Calculated properties

crystal; case; theory; remark; result
amorphous InGaZnO4 of low density (4.75 g/cm³); "Zn atom (neighbours O at 1.94, 1.99, 2.00 and 2.02 Å; nearest metal Zn at 2.83 Å; 3.67 Å from the defect) at an O vacancy (charge +1; the missing O was bonded to 2 In and 1 Zn; nearest metals In at 2.1 Å, Zn at 2.4 Å, Zn at 2.8 Å, Zn at 3.7 Å and Ga at 4.0 Å)"; r²SCAN; "a learned potential made the glass; this form is never the stable one in HSE06"; "net s spin on the atom (in its PAW sphere) 0.003 electrons; net p spin on the atom (in its PAW sphere) 0.002 electrons; net d spin on the atom (in its PAW sphere) 0.002 electrons"
amorphous Ga-Zn oxide (Ga:Zn = 1:5); "Zn atom (neighbours O at 1.92, 1.96, 1.99 and 2.10 Å; nearest metal Zn at 2.77 Å; 4.54 Å from the defect) at an O vacancy with one H 3.4 Å away (charge 0; as H on metal; the missing O was bonded to 1 Ga and 3 Zn; the metals nearest to the vacant site are Ga at 1.6 Å, Zn at 1.9 Å, Zn at 2.4 Å, Zn at 2.5 Å and Zn at 3.3 Å)"; HSE06 on r2SCAN geometries; "a learned potential made the glass; the structure isn't a minimum in HSE06; this form is never the stable one in HSE06"; "net s spin on the atom (in its PAW sphere) 0.002 electrons; net p spin on the atom (in its PAW sphere) 0.003 electrons; net d spin on the atom (in its PAW sphere) 0.002 electrons"
amorphous In-Ga-Zn-O (In:Ga:Zn = 1:1:2); "Ga atom (neighbours O at 1.85, 1.86, 1.87 and 1.92 Å; nearest metal Zn at 2.81 Å; 4.06 Å from the defect) at an O vacancy with one H 4.3 Å away (charge 0; as H on metal; the missing O was bonded to 2 In and 2 Zn; the metals nearest to the vacant site are Zn at 1.9 Å, In at 2.1 Å, Zn at 2.2 Å, Zn at 2.6 Å and Zn at 3.2 Å)"; HSE06 on r2SCAN geometries; "a learned potential made the glass; it may ionize in a larger cell; this form is never the stable one in HSE06"; "net s spin on the atom (in its PAW sphere) 0.006 electrons; net p spin on the atom (in its PAW sphere) 0.005 electrons; net d spin on the atom (in its PAW sphere) 0.001 electrons"
a-In-Ga-O (cation ratio In:Ga = 1:2); "O atom (neighbours Ga at 1.88 Å (which has 3 O), Ga at 1.96 Å (5 O), Ga at 2.13 Å (6 O), In at 2.30 Å (6 O); 3.51 Å from the defect) at an O vacancy holding one H (charge 0; as H on metal; the missing O was bonded to 1 In and 2 Ga; nearest metals Ga at 1.8 Å, Ga at 1.9 Å, In at 2.5 Å, In at 3.3 Å and Ga at 3.4 Å)"; r²SCAN; "a learned potential made the glass; this form is never the stable one in HSE06"; "net s spin on the atom (in its PAW sphere) 0.006 electrons; net p spin on the atom (in its PAW sphere) 0.047 electrons"
a-In-Ga-O (cation ratio In:Ga = 1:1); "H atom (neighbours Ga at 1.63 Å (which has 2 O), In at 2.14 Å (5 O), In at 2.43 Å (5 O); nearest O at 2.57 and 2.63 Å) at an O vacancy holding one H (charge 0; as H on metal; the missing O was bonded to 3 In and 1 Ga; nearest metals Ga at 1.7 Å, In at 2.2 Å, In at 2.7 Å, In at 2.8 Å and Ga at 3.5 Å)"; LAK on r2SCAN geometries; "a learned potential made the glass; this form is never the stable one in HSE06"; net s spin on the atom (in its PAW sphere) 0.031 electrons
a-In-Zn-O (cation ratio In:Zn = 1:3); "O atom (neighbours Zn at 2.00 Å (which has 4 O), Zn at 2.02 Å (4 O), In at 2.20 Å (5 O), Zn at 2.20 Å (5 O); 3.04 Å from the defect) at an O vacancy holding one H (charge 0; as H on metal; the missing O was bonded to 1 In and 3 Zn; nearest metals Zn at 1.6 Å, In at 2.1 Å, Zn at 2.1 Å, Zn at 2.1 Å and Zn at 3.1 Å)"; r²SCAN; "a learned potential made the glass; it may ionize in a larger cell; this form is never the stable one in HSE06"; "net s spin on the atom (in its PAW sphere) 0.006 electrons; net p spin on the atom (in its PAW sphere) 0.059 electrons"
amorphous Ga-Zn oxide (Ga:Zn = 1:2); "Zn atom (neighbours O at 1.88, 1.90 and 1.92 Å; nearest metal Ga at 3.08 Å; 2.07 Å from the defect) at an O vacancy with one H 2.1 Å away (charge 0; as H on metal; the missing O was bonded to 1 Ga and 3 Zn; the metals nearest to the vacant site are Ga at 1.7 Å, Zn at 2.1 Å, Zn at 2.4 Å, Zn at 2.4 Å and Zn at 3.3 Å)"; LAK on r2SCAN geometries; "a learned potential made the glass; it may ionize in a larger cell; this form is never the stable one in HSE06"; "net s spin on the atom (in its PAW sphere) 0.000 electrons; net p spin on the atom (in its PAW sphere) 0.004 electrons; net d spin on the atom (in its PAW sphere) 0.012 electrons"
amorphous In-Ga-Zn oxide (In:Ga:Zn = 3:1:1); "O atom (neighbours Ga at 1.90 Å (which has 5 O), Ga at 1.90 Å (4 O), In at 2.09 Å (4 O); 4.33 Å from the defect) at an O vacancy holding one H (charge 0; as H on metal; the missing O was bonded to 1 In and 3 Zn; nearest metals Zn at 2.0 Å, Zn at 2.0 Å, In at 2.2 Å, Zn at 2.8 Å and In at 3.0 Å)"; LAK on r2SCAN geometries; "a learned potential made the glass; it may ionize in a larger cell; this form is never the stable one in HSE06"; "net s spin on the atom (in its PAW sphere) 0.008 electrons; net p spin on the atom (in its PAW sphere) 0.041 electrons"
amorphous In-Ga-Zn-O (In:Ga:Zn = 5:1:6); "In atom (neighbours O at 2.00, 2.06, 2.08 and 2.09 Å; nearest metal Zn at 3.03 Å; 2.82 Å from the defect) at an O vacancy with one H 3.5 Å away (charge 0; as H on metal; the missing O was bonded to 3 In; the metals nearest to the vacant site are In at 2.0 Å, In at 2.3 Å, In at 2.5 Å, In at 2.8 Å and Zn at 3.4 Å)"; r²SCAN; "a learned potential made the glass; it may ionize in a larger cell; this form is never the stable one in HSE06"; "net s spin on the atom (in its PAW sphere) 0.002 electrons; net p spin on the atom (in its PAW sphere) 0.001 electrons; net d spin on the atom (in its PAW sphere) 0.002 electrons"
a-Ga-Zn-O (cation ratio Ga:Zn = 1:1); "Ga atom (neighbours O at 1.83, 1.85, 1.85 and 1.92 Å; nearest metal Zn at 2.71 Å; 7.12 Å from the defect) at an O vacancy holding one H (charge 0; as H on metal; the missing O was bonded to 2 Ga and 1 Zn; nearest metals Ga at 1.9 Å, Ga at 2.0 Å, Zn at 3.4 Å, Ga at 3.7 Å and Ga at 3.7 Å)"; HSE06 on r2SCAN geometries; "a learned potential made the glass; this form is never the stable one in HSE06"; "net s spin on the atom (in its PAW sphere) 0.002 electrons; net p spin on the atom (in its PAW sphere) 0.002 electrons; net d spin on the atom (in its PAW sphere) 0.001 electrons"
amorphous Ga2O3; "H atom (neighbours Ga at 1.59 Å (which has 3 O), Ga at 2.19 Å (4 O); nearest O at 2.46 and 2.58 Å) at an O vacancy holding one H (charge 0; as H on metal; the missing O was bonded to 3 Ga; nearest metals Ga at 1.9 Å, Ga at 2.1 Å, Ga at 2.1 Å, Ga at 3.1 Å and Ga at 3.6 Å)"; LAK on r2SCAN geometries; "a learned potential made the glass; this form is never the stable one in HSE06"; net s spin on the atom (in its PAW sphere) 0.001 electrons
amorphous In-Ga-Zn-O (In:Ga:Zn = 1:2:1); "Ga atom (neighbours O at 1.78, 1.79 and 1.89 Å; nearest metal Zn at 2.73 Å; 1.83 Å from the defect) at an O vacancy with one H 3.8 Å away (charge 0; as H on metal; the missing O was bonded to 1 In and 2 Ga; the metals nearest to the vacant site are In at 1.5 Å, Ga at 1.8 Å, Zn at 2.3 Å, Ga at 2.8 Å and Zn at 3.7 Å)"; HSE06 on r2SCAN geometries; "a learned potential made the glass; this form is never the stable one in HSE06"; "net s spin on the atom (in its PAW sphere) 0.026 electrons; net p spin on the atom (in its PAW sphere) 0.066 electrons; net d spin on the atom (in its PAW sphere) 0.017 electrons"